DFT results

formula; case; method; remark; isotropic ¹¹⁵In HFCC [MHz]; smallest-magnitude eigenvalue of the In-115 hyperfine matrix [MHz]; A_mid(¹¹⁵In) (hyperfine principal value of intermediate magnitude) [MHz]; ¹¹⁵In A-tensor principal value (largest by absolute value) [MHz]
amorphous InGaZnO₄ (a-InGaZnO₄); "In atom (neighbours O at 2.03, 2.08, 2.09, 2.25 and 2.49 Å; nearest metal Ga at 3.23 Å; 4.23 Å from the defect) at an O vacancy (charge +1; the missing O was bonded to 1 In, 2 Ga and 1 Zn; nearest metals Ga at 1.8 Å, Zn at 2.1 Å, In at 2.3 Å, Ga at 2.3 Å and Ga at 3.4 Å)"; r²SCAN; "not checked against measurements; a learned potential made the glass; it may ionize in a larger cell; this method's Ga and In couplings were 30 to 70% too small in two measured radicals; the isotropic part lacks core polarization; this form is never the stable one in HSE06"; 274; 270; 270; 281